Computed values

In2IrO6 (#58) was studied in r²SCAN shifted to the HSE06 gap, where its refractive index at long wavelengths equals 2.62, its electronic permittivity equals 6.84, its refractive index at 589 nm equals 3.46, its birefringence at long wavelengths equals 0.710, its birefringence at 589 nm equals 2.343 and its onset of direct absorption at 1 per μm equals 1.83 eV.